First-principles data

According to r²SCAN+rVV10, a 5-atom Ti cluster on bare monoclinic HfO2(-111) (lowest flat-lying form) (remark: the flat form isn't level) has a shortest Ti-Ti distance within the cluster of 2.53 Å, a shortest distance to a surface O atom of 1.95 Å, a net Bader charge on the cluster of 2.22 e, a net Hirshfeld spin moment on the cluster of 5.2 μB and an adhesion energy against the free cluster frozen in this shape (positive if bound) of 10.82 eV.
According to r²SCAN+rVV10, Ti3 cluster on Pt(111) (lowest flat-lying form) has a shortest Ti-Ti distance within the cluster of 3.40 Å, a shortest distance to a surface Pt atom of 2.27 Å, a net Bader charge on the cluster of 3.89 e, a net Hirshfeld spin moment on the cluster of 0.6 μB and an adhesion energy against the free cluster frozen in this shape (positive if bound) of 15.83 eV.